Computed values

According to PBEsol ΔSCF on r²SCAN+rVV10 geometries, a Cl atom (in ClMoO2; bonded to Mo) of the adsorbed product of the step O-H* + MoO2Cl2 → O-MoO2Cl* + HCl on hydroxylated hexagonal La2O3(0001) (10.0 OH/nm²) (adsorbed at an areal density of 0.83/nm²) (remark: not checked against measurements; one of several forms of this termination; the surface is metastable, as it has a lower form; the product may have lower forms; a little less sure, as it converged slowly) has a core-level Cl 2p3/2 binding-energy shift (relative to Cl bonded to Mo in gaseous MoO2Cl2) of -4.21 eV.
At the rev-vdW-DF2//r²SCAN+rVV10 level, the reaction Mo(cht)(CO)3 → Mo(cht)(CO)2* + CO* (Mo(cht)(CO)3 = tricarbonyl(cycloheptatriene)molybdenum) at a full inhibitor layer of pyridine (bound by pyridine → C5H4N* + ½ H2; 4.6 per nm²) on Mo (110), bare (surface cell area 1.54 nm²) (remark: not checked against measurements; a spectator ligand has slipped on or left its metal; the inhibitors move aside, over an unknown barrier) shows a reaction energy (from the separated reactants to the adsorbed products) of -0.49 eV.
According to RPBE, S substituting for Mo at the coincidence interface of tetragonal MoSi2(110) with N-terminated TiN(111) (one solute atom per 0.71 nm², matched at 4:9 surface cells, rotated by 0.1°, TiN strained by 0.9% and 0.6%) (remark: not checked against measurements; an idealized interface, with no sites tried inside the TiN; the solute relaxes over 1 Å off that site) has a segregation energy from a substitutional site in bulk MoSi2 (negative if bound) (most stable site) of -4.54 eV.
At the r²SCAN with HSE06 band edges + a polaron self-interaction correction level, Mg_Ga in alpha-gallia (best-case growth conditions for incorporation, μ_Mg = -5.3 eV and μ_Ga = -3.53 eV with the elemental standard states as zero) (remark: not checked against measurements) shows a formation energy with Fermi level at valence band top (charge 0) of 2.32 eV.
According to ωB97M-V//ωB97X-D3(BJ), the gas-phase ion-pair formation e⁻ + AsH2(tBu) → AsH2⁻ + tBu⁺ + e⁻ (remark: not checked against measurements) has a thermochemical threshold energy at 0 K of 7.80 eV.
According to PBE0-D3(BJ) on r²SCAN+rVV10 geometries, one NH3 molecule in amorphous hydrogenated silicon carbonitride (a-SiCN:H) containing 21 at.% hydrogen (Si46N32C26H28 model) (remark: not checked against measurements; the glass is a bond-switching model; for the intact gas, which may also react with the glass; in some cells one of the path's saddles is unconfirmed, so the barrier may be too low, or a lower path may be missing, or counted from a lower form of the glass) has a barrier to permeation (highest point of the easiest path through the glass, relative to the free gas, median over 5 cells) of 1.71 eV and a barrier to diffusion (highest point of the easiest path through the glass, relative to the lowest site, median over 5 cells) of 2.28 eV.
At the ωB97X-D3(BJ) level, gaseous CF3CHO⁺ (doublet, cation of: trifluoroacetaldehyde) shows a Hirshfeld spin population on the CH group of 0.19 and a Hirshfeld spin population on the O atom of 0.41.
According to ωB97M-V//ωB97X-D3(BJ), the H⁻ + I channel in DEA to gaseous HI (remark: not checked against measurements) has a thermochemical threshold energy at 0 K of 2.16 eV.
According to ωB97X-D3(BJ), gaseous SiCl3(NCO)⁻ (doublet, anion of: trichloro(isocyanato)silane) has a zero-point energy of 0.487 eV and a highest harmonic wavenumber of 2379 cm-1.
At the HSE06 on r²SCAN geometries level, an O atom (bonded to 2 In and 2 Zn; 2.99 Å from the defect) at an O vacancy (charge +2; the missing O was bonded to 2 In and 2 Zn; nearest metals Zn at 2.3 Å, In at 2.6 Å, Zn at 2.8 Å, In at 2.8 Å and Ga at 3.1 Å) in amorphous In-Ga-Zn-O (In:Ga:Zn = 5:1:3) (remark: such values missed their lab check; a learned potential made the glass; includes a lasting rearrangement of the glass; the sign means little, as η is near 1) shows a quadrupole coupling C_Q of ¹⁷O of -2.16 MHz.
According to transition-state theory on HSE06-D3(BJ)//r²SCAN+rVV10, the reaction [C5H7O2]* + Mo(CO)6 → [C5H7O2]Mo(CO)5* + CO at a full inhibitor layer of acetylacetone (enol) (bound by Hacac + OH* → C5H7O2* + H2O; 3.6 per nm²) on amorphous Al2O3 surface with an OH density of 7.2 nm⁻² (in-plane cell area 1.11 nm², pressure of the gas 10 Pa) (remark: not checked against measurements; one patch of a glass that a learned potential made; the slab has a lower form; with estimated vibrations) has a Arrhenius activation energy of the reaction from the adsorbed state (250 °C) of 1.28 eV, a log10 of the rate constant of the reaction from the adsorbed state in s⁻¹ (250 °C) of 0.6, a log10 of the reverse rate constant in s⁻¹ (250 °C) of 9.1 and a log10 of the reaction probability per collision (250 °C) of -12.1.
At the harmonic transition-state theory on optB88-vdW//rev-vdW-DF2 level, the Co(0001)-mediated dissociation SiHN(C(CH3)(NCH(CH3)2))(CH(CH3)2)_ad → SiN(C(CH3)(NCH(CH3)2))(CH(CH3)2)_ad + H_ad (remark: the same calculation in rev-vdW-DF2 missed its lab check on barriers) shows a log10 of the forward rate constant in s⁻¹ (200 °C) of 6.8, a log10 of the forward rate constant in s⁻¹ (300 °C) of 7.8, a log10 of the forward rate constant in s⁻¹ (400 °C) of 8.4 and a log10 of the backward rate constant in s⁻¹ (300 °C, per site at unit coverages) of 4.7.
At the r2SCAN meta-GGA level, an O atom (bonded to 1 In and 2 Zn; 3.08 Å from the defect) at an O vacancy (charge 0; the missing O was bonded to 3 In; nearest metals In at 1.8 Å, In at 1.9 Å, In at 2.5 Å, In at 3.2 Å and Zn at 3.5 Å) in amorphous In-Ga-Zn-O (In:Ga:Zn = 2:1:2) (remark: such values missed their lab check; a learned potential made the glass) shows a quadrupole coupling C_Q of ¹⁷O of 4.78 MHz and a field-gradient asymmetry η of 0.28.
At the rev-vdW-DF2 level, Al(C2H5)2F adsorbed on the Al/Rh termination of RhAl(110) shows a zero-point energy change on adsorption of 0.02 eV, a net Bader charge on the adsorbate of 0.08 e, a work function change on adsorption (one adsorbate per 1.01 nm²) of -0.39 eV and a highest harmonic wavenumber of the adsorbate of 2983 cm-1.
According to r2SCAN meta-GGA, oxygen vacancy in TiN(001)/a-ZrO2/TiN(001) stack with oxygen content raised by 5.2 atoms per nm² (in amorphous ZrO2, 4.1 Å from the outermost electrode layer at interface 1, site with 3 Zr nearest neighbours, areal density 8.6×10¹³ cm⁻²) (remark: one site in one model; only metastable here; includes a wider rearrangement of the stack; only its sign was checked against measurements) has a shift of the electron barrier (positive if the effective work function rises) of -0.25 eV.
At the ωB97X-D3(BJ) level, gaseous SbHMe⁻ (singlet, anion of: hydrido(methyl)antimony) shows a Hirshfeld charge on the Sb atom of -0.59 e, a Hirshfeld charge on the lone H on the central Sb of -0.13 e and a Hirshfeld charge on the methyl ligand of -0.28 e.
According to rev-vdW-DF2, CH3NC(CH3)O(a) → CH3C(O)NCH2(a) + H(a) on the Ru(10-15) facet (remark: this method missed its lab check) has an activation barrier from the adsorbed reactant of 0.76 eV.
According to r²SCAN with semicore states, a Zn atom (bonded to 4 O at 1.89 to 2.17 Å) in amorphous In-Ga-Zn oxide (In:Ga:Zn = 1:3:6) (defect-free, quenched sample 4) (remark: such values missed their lab check; a learned potential made the glass) has a quadrupole coupling C_Q of ⁶⁷Zn of 37.2 MHz.
At the r²SCAN molecular dynamics level, one impact of a neutral 25 eV Ar atom on initially bare Si(100), with buckled dimers (p(2×2)), after adding 13.5 F per nm² (incident along the normal, aimed at a point 0.1 Å from the middle of the widest gap between the top atoms, on a line that passes 1.44 Å from F 0.5 Å below the top and 0.89 Å from Si 3.5 Å below the top, slab at 0 K, depths below the host's highest atom, negative above it) (remark: one trajectory, not a mean) shows a kinetic energy of the slab (at 1.2 fs) of 0.00 eV, a kinetic energy of the slab (at 7.1 fs) of 0.00 eV, a kinetic energy of the slab (at 13 fs) of 0.00 eV, a kinetic energy of the slab (at 19 fs) of 0.04 eV, a kinetic energy of the slab (at 25.2 fs) of 0.78 eV and a kinetic energy of the slab (at 31.9 fs) of 2.89 eV.
At the transition-state theory on optB88-vdW//r²SCAN+rVV10 (no better than guessing on published processes) level, the initial uptake of tricarbonyl(trimethylenemethane)ruthenium after the inhibitor 3-hexyne (100 Pa; a layer with a one-molecule gap in each cell wherever it stays) on bare ruthenium(0001) versus amorphous SiO2, OH coverage 4.1 nm⁻² (precursor pressure of 10 Pa) (remark: r2SCAN+rVV10 missed its lab check on sticking probabilities; first steps on ideal surfaces, not a film's selectivity; one patch of a glass that a learned potential made; the reference surface relaxed to a lower form; the slab has a lower form; this approach missed its lab check on selectivity; uptake on Ru(0001) is rough) shows a log10 of the uptake rate on Ru(0001) over that on SiO2 (150 °C) of -10.5.
According to a mean-field microkinetic model on optB88-vdW//rev-vdW-DF2 (worse than guessing on published processes), an ABC thermal ALD process for Ir on Ir(111) (A = Ir(C2H4)2(acac), B = O2, C = H2) (doses: 10 Pa for 2 s then 100 Pa for 10 s then 100 Pa for 10 s, with 5 s purges, acac: acetylacetonate) (remark: this model missed its lab check; the model has no sink for the precursor's carbon, so any that stays limits growth; no sign that the precursor is stable; near this end, the outcome rests on a by-product's vapour pressure, which is very unsure) has a highest temperature of the ALD window (scanned from 50 to 400 °C) of 325 °C.
At the r²SCAN+rVV10 level, polar orthorhombic (Pca21) ZrO2 with Al on 6.25% of the cation sites, Ce on 3.12% of the cation sites and compensating vacancies on 1.56% of the O sites (stress-free, one quasi-random Zr29Al2CeO63 cell) shows a volume per cation site of 33.73 Å³ and a mean polar displacement of the anions from their fluorite sites of 0.240 Å.
At the r²SCAN+rVV10 level, a parallel-plate capacitor of wurtzite-type AlN(0001) with both Ni(110) plates grounded (8 cation planes thick, fcc Ni strained to fit the film, abrupt single-domain model, at the interface that the polarization points away from) (remark: not checked against measurements) shows an areal density of contacts from the film's N to the electrode's Ni of 13.5 per nm², a shortest length of contacts from the film's N to the electrode's Ni of 1.89 Å, a mean length of contacts from the film's N to the electrode's Ni of 2.01 Å, an areal density of contacts from the film's Al to the electrode's Ni of 15.0 per nm², a shortest length of contacts from the film's Al to the electrode's Ni of 2.47 Å and a mean length of contacts from the film's Al to the electrode's Ni of 2.69 Å.
At the PBEsol + Landauer transport level, the Σ13 (320)[001] symmetric tilt grain boundary in CsCl-type RuAl (remark: the same calculation in r2SCAN missed its lab check on pure metals' clean boundaries; may depend on the cell's size; its magnetic state is unsure) shows a specific resistance of one spin channel alone (spin up) of 2.05 fΩ m² and a specific resistance of one spin channel alone (spin down) of 2.05 fΩ m².